(CH₃)₂NNH₂* → CH₃N(CH₂)NH₂* + H* on Ru(0001) precovered with 5.9 Cl/nm², surface cell area 1.02 nm²; optB88-vdW//rev-vdW-DF2 (remark: the same calculation in rev-vdW-DF2 missed its lab check on clean surfaces' barriers); activation energy (E_a) relative to the adsorbed reactant state: 0.57 eV; ΔΔE_TS (covered − clean, each vs. gas phase): 0.16 eV
a free-standing (011) film of 8 cation layers cut from polar orthorhombic (Pca21) ZrO2, polar axis c, with 4 H2O taken up on each face and 1 × (H⁺ taken off on the positive face and H⁺ added on the negative face) per 38 Å² cell; one-shot HSE06 on r2SCAN+rVV10 orbitals and geometries (remark: not checked against measurements; the bare film is only metastable; some molecules are loosely bound and turn easily; sensitive to the arrangement of H); ionisation potential shift relative to the clean slab (measured from the bulk valence band maximum, averaged over the two faces): 0.18 eV
rock salt ZrN, lithium on the zirconium site; r²SCAN (remark: not checked against measurements); principal value of the isotropic elastic dipole tensor, P (positive = expansive): -5.5 eV
ZB GaAs, pair made of the arsenic vacancy and selenium on the arsenic site, M_tot = 0 μ_B at q = +2, M_tot = 1 μ_B at q = +1; r²SCAN (remark: one charge is never the lowest (negative U); the pair isn't bound at some charges); mass-weighted atomic displacement between the relaxed +2 and +1 charge states: 8.00 amu^½ Å; largest single-atom relaxation between charge states +2 and +1: 0.67 Å
amorphous In-Ga-Zn-O (In:Ga:Zn = 1:2:1), Zn atom (bonded to 3 O; to 4 O without the defect; 2.72 Å from the defect) at an O vacancy holding two H (charge 0; as two H on metals; the missing O was bonded to 2 Ga and 1 Zn; nearest metals Ga at 1.7 Å, Zn at 2.6 Å, Ga at 2.6 Å, Ga at 3.1 Å and Ga at 3.1 Å); r²SCAN (remark: such values missed their lab check; a learned potential made the glass; includes a lasting rearrangement of the glass); ⁶⁷Zn NQCC (C_Q): 44.5 MHz; EFG asymmetry parameter η: 0.18
gaseous Ge(Me-amd)2, name: bis(N,N'-dimethylacetamidinato)germanium; ωB97M-V//ωB97X-D3(BJ) (remark: the ion is at best metastable); C 2p contribution to the orbital occupied by the extra electron in the rearranged anion: 41 %; N 2p contribution to the orbital occupied by the extra electron in the rearranged anion: 28 %; H 1s contribution to the orbital occupied by the extra electron in the rearranged anion: 10 %; Ge 4p contribution to the orbital occupied by the extra electron in the rearranged anion: 8 %; C 2s contribution to the orbital occupied by the extra electron in the rearranged anion: 4 %; part of the additional electron's orbital in the structurally rearranged anion not attributable to the isolated atoms' occupied shells: 7 %
clean (0001) face of Al₂O₃ in the alpha phase, O atom (in C11H10Co2O5; bonded to C; one of 5 alike) of the adsorbed product of the step CCTBA → CO* + C11H10Co2O5* (CCTBA dissociates at its Co-C bond), adsorbate coverage of 0.73 per nm²; r2SCAN on r2SCAN+rVV10 geometries (remark: the product may have lower forms); ground-state partial charge on O from Bader analysis: -1.14 e; initial-state O 1s CLS range over like atoms (max − min): 0.32 eV
rock salt GaN with Mg on 16.7% of the cation sites and Ge on 16.7% of the cation sites, stress-free, one quasi-random Ga32Mg8Ge8N48 cell; HSE06 on r2SCAN+rVV10 geometries (remark: not checked against measurements); VBM relative to wurtzite, aligned at the anions: -0.32 eV; conduction band edge position relative to the wurtzite conduction band edge, aligned at the anions: -0.71 eV